Simulation summary

1. δ-AuSn [P63/mmc, No. 194], [11-20] axis strained uniaxially by +0.5%: PBEsol electronic density of states near the Fermi level (within about 0.2 eV) 0.322 states/eV per atom, mean Fermi velocity ⟨v_F⟩ 11.38 10⁵ m/s, direction-averaged Drude plasma frequency 7.351 eV, orientationally averaged ρλ figure of merit 10.91 10⁻¹⁶ Ω m²
2. Mo2Si [I4/mcm], +1.8% shear strain between [100] and [001]: HSE06 electronic density of states near the Fermi level (within about 0.2 eV) 0.567 states/eV per atom, E(ε) − E(0) 2.024 meV/atom, τ_shear 2.669 GPa
3. In4NP2Bi [P3m1, No. 156]: LDA (remark: doubtful) electronic density of states near the Fermi level (within about 0.2 eV) 0.210 states/eV per atom
4. Au2AgZn [Pm, No. 6]: LDA electronic density of states near the Fermi level (within about 0.2 eV) 0.289 states/eV per atom
5. Hf4CuGeN2 [P-6m2, No. 187]: OFR2 electronic density of states near the Fermi level (within about 0.2 eV) 0.340 states/eV per atom
6. VSb2 [I4/mcm, No. 140], lattice fixed to that of FeSb2: r2SCAN+rVV10 electronic density of states near the Fermi level (within about 0.2 eV) 0.716 states/eV per atom
7. MgScSi2 [P4/mmm, No. 123]: AM05 electronic density of states near the Fermi level (within about 0.2 eV) 0.494 states/eV per atom, mean Fermi velocity ⟨v_F⟩ 6.129 10⁵ m/s
8. NiAs-type AlP: TM electronic density of states near the Fermi level (within about 0.2 eV) 0.155 states/eV per atom, mean Fermi velocity ⟨v_F⟩ 5.903 10⁵ m/s
9. SrGa3Al4 [P4/mmm, No. 123]: HSE12 electronic density of states near the Fermi level (within about 0.2 eV) 0.194 states/eV per atom
10. Ru2GeSi [Fm-3m]: WC electronic density of states near the Fermi level (within about 0.2 eV) 0.179 states/eV per atom, mean Fermi velocity ⟨v_F⟩ 8.523 10⁵ m/s
11. CaIrMnSi2 [I-4m2, No. 119]: PBEsol electronic density of states near the Fermi level (within about 0.2 eV) 0.483 states/eV per atom, electron spin polarization in an energy window around E_F -34.46 %, maximum spin magnetic moment on a single atom 2.382 μ_B
12. Au4TeSe5 [I4/m, No. 87]: WC electronic density of states near the Fermi level (within about 0.2 eV) 0.422 states/eV per atom
13. CaYAgZn [F-43m, No. 216]: r2SCAN+rVV10 electronic density of states near the Fermi level (within about 0.2 eV) 0.668 states/eV per atom, direction-averaged Drude plasma frequency 4.920 eV, orientationally averaged ρλ figure of merit 12.56 10⁻¹⁶ Ω m²
14. TiRhZn [P4mm, No. 99]: HSE06 electronic density of states near the Fermi level (within about 0.2 eV) 0.208 states/eV per atom
15. TiFeIrIn [F-43m, No. 216]: SOGGA electronic density of states near the Fermi level (within about 0.2 eV) 0.276 states/eV per atom, mean Fermi velocity ⟨v_F⟩ 2.132 10⁵ m/s
16. Sr2GaSn [Amm2, No. 38]: r2SCAN electronic density of states near the Fermi level (within about 0.2 eV) 0.347 states/eV per atom, mean Fermi velocity ⟨v_F⟩ 3.925 10⁵ m/s, direction-averaged Drude plasma frequency 2.156 eV, orientationally averaged ρλ figure of merit 46.74 10⁻¹⁶ Ω m²